- Pt(cyclo[CH<sub>2</sub>CH<sub>2</sub>CHCHCH<sub>2</sub>CHCHCH]) on the Pt(111) surface: RPBE//rev-vdW-DF2 (remark: the same calculation in rev-vdW-DF2 missed its lab check) E<sub>f</sub> [reference phases: Pt(s), CH<sub>4</sub>(g), H<sub>2</sub>(g)] 9.44 eV
- subsurface interstitial S under the Si-terminated IrSi(011) surface, axes b < a < c, 1.3 S atoms/nm², most stable site 2.15 to 4.3 Å deep: rev-vdW-DF2 (remark: a whole plane shifted sideways, so it may depend on the slab's size) maximum host-atom displacement 1.05 Å, elastic energy of the host crystal 3.07 eV